Within HSE06, LiIrTe2 (No. 164) is found to have a theoretical band gap of 0.60 eV.

K2Ag2ThS4 (No. 12) (+0.8% [100] uniaxial strain) was studied in HSE06, where its theoretical band gap equals 2.44 eV.

Within HSE06, BaGa2Te4 (No. 66) is found to have a theoretical band gap of 1.35 eV.

Within LAK, Hg2MgSe2Te (No. 119) is found to have a theoretical band gap of 0.37 eV.